Calculated properties

Within DFT (PBEsol), famatinite-type In₀.₂₅Ga₀.₇₅N is found to have an electron band mass of 0.11 m_0.
As measured, CdBr2 (CdCl2 type, R-3m) at ambient pressure has a = 3.985 Å. As measured, CdBr2 (R-3m) at ambient pressure has a density of 5192 kg/m³ (298 K). CdCl2-type cadmium bromide (at 2 GPa) was studied in PBE+D3(BJ), where its a equals 3.932 Å, its cell parameter along the c axis equals 18.07 Å, its mass per unit volume equals 5.607 g/cm³, its average nearest-neighbor distance equals 2.769 Å, its d_min(Br–first shell) equals 2.769 Å and its distance from Br to its farthest first-shell neighbor equals 2.769 Å.
Within PET-OMAD-S (machine-learned potential), beta-Sn [I41/amd] (+2.4% biaxial strain in the (001) plane) is found to have a strain energy of 9.631 meV atom⁻¹ and a mean in-plane stress (negative in compression) of 2.335 GPa.
ceria (CeO2) [Fm-3m] (+2.25% biaxial strain in the (001) plane) was studied in DFT-LDA (remark: doubtful), where its electron band mass equals 3.46 m_0.